{"compound": "rhombohedral NiO", "space_group": "#166", "system": "point defect Fe_Ni, on 1 of 14 sublattice sites", "method": "PBEsol", "remark": "doubtful: the moment doesn't fit the electron count, so bands are partly filled on this k-mesh", "cell spin magnetic moment [μ_B]": 2.443, "maximum atom-resolved spin moment [μ_B]": 3.469}
{"compound": "tetragonal Mn3O4", "space_group": "#141", "system": "point defect Cd_Mn (site 1 of 2), on 1 of 12 sublattice sites", "method": "HSE06", "cell spin magnetic moment [μ_B]": 17, "maximum atom-resolved spin moment [μ_B]": 4.432}
{"compound": "zinc-blende InSb", "space_group": "F-43m", "system": "neutral Sb-on-In antisite, 32-atom cell", "method": "PBE", "remark": "doubtful: the moment doesn't fit the electron count, so bands are partly filled on this k-mesh", "cell spin magnetic moment [μ_B]": 0.748, "maximum atom-resolved spin moment [μ_B]": 0.057}
{"compound": "rhombohedral ordered Sc0.5Al0.5N", "space_group": "#160", "system": "point defect C_N (next to 3 Al and 1 Sc), on 1 of 14 sublattice sites", "method": "PBE", "cell spin magnetic moment [μ_B]": 1, "maximum atom-resolved spin moment [μ_B]": 0.350}
{"compound": "beta-BeO", "system": "point defect N_O, x_N = 12.5%", "method": "TPSS", "cell spin magnetic moment [μ_B]": 1, "maximum atom-resolved spin moment [μ_B]": 0.473}
{"compound": "tetragonal Al3PAs2", "space_group": "#119", "system": "point defect Va_P^×, 30 atoms/cell", "method": "PBE", "cell spin magnetic moment [μ_B]": 1, "maximum atom-resolved spin moment [μ_B]": 0.034}
{"compound": "trigonal HgZn5SeTe5", "space_group": "#156", "system": "point defect Ga_Zn (site 2 of 5), on 1 of 15 sublattice sites", "method": "PBE", "remark": "doubtful", "cell spin magnetic moment [μ_B]": 0.332, "maximum atom-resolved spin moment [μ_B]": 0.065}
{"compound": "trigonal Ga2AlAs3", "space_group": "#156", "system": "point defect Ga_As^× (next to 1 Al and 3 Ga), +3% biaxial strain in the (0001) plane (cubic {111}), 24-atom supercell", "method": "SCAN", "remark": "doubtful: the moment doesn't fit the electron count, so bands are partly filled on this k-mesh", "cell spin magnetic moment [μ_B]": 0.778, "maximum atom-resolved spin moment [μ_B]": 0.123}
{"compound": "Zn2HfSnO6", "space_group": "R3", "system": "Ag substituting for Zn (site 1 of 2), 1 in 8", "method": "r2SCAN", "cell spin magnetic moment [μ_B]": 1, "maximum atom-resolved spin moment [μ_B]": 0.388}
{"compound": "monoclinic GeSi2N4", "space_group": "#6", "system": "point defect Ga_Ge (site 2 of 2), on 1 of 4 sublattice sites", "method": "PBE", "remark": "doubtful: the moment doesn't fit the electron count, so bands are partly filled on this k-mesh", "cell spin magnetic moment [μ_B]": 0.750, "maximum atom-resolved spin moment [μ_B]": 0.138}
{"compound": "hexagonal La2O3", "space_group": "#191", "system": "point defect N_O, 1-in-18 doping, with +2% equibiaxial strain parallel to (0001)", "method": "PBEsol", "cell spin magnetic moment [μ_B]": 1}
{"compound": "cassiterite (SnO2)", "system": "point defect P_O, on 1 of 16 sublattice sites", "method": "LDA", "cell spin magnetic moment [μ_B]": 0.926, "maximum atom-resolved spin moment [μ_B]": 0.840}
{"compound": "trigonal In2Ga4As5Sb", "space_group": "#156", "system": "point defect Va_In^× (next to 4 As), 36 atoms/cell", "method": "PBE+D3(BJ)", "remark": "doubtful: the moment doesn't fit the electron count, so bands are partly filled on this k-mesh", "cell spin magnetic moment [μ_B]": 0.774, "maximum atom-resolved spin moment [μ_B]": 0.404}
{"compound": "t-HfO2", "system": "point defect Cu_Hf, on 1 of 8 sublattice sites", "method": "WC", "cell spin magnetic moment [μ_B]": 3, "maximum atom-resolved spin moment [μ_B]": 0.936}
{"compound": "trigonal WMoSSe3", "space_group": "#156", "system": "point defect W_Se^× (site 2 of 3), 24 atoms/cell", "method": "revPBE", "cell spin magnetic moment [μ_B]": 2, "maximum atom-resolved spin moment [μ_B]": 1.123}
{"compound": "AlAs", "system": "point defect Va_Al^×, 32 atoms/cell", "method": "RPBE", "remark": "doubtful: the moment doesn't fit the electron count, so bands are partly filled on this k-mesh", "cell spin magnetic moment [μ_B]": 1.889, "maximum atom-resolved spin moment [μ_B]": 0.138}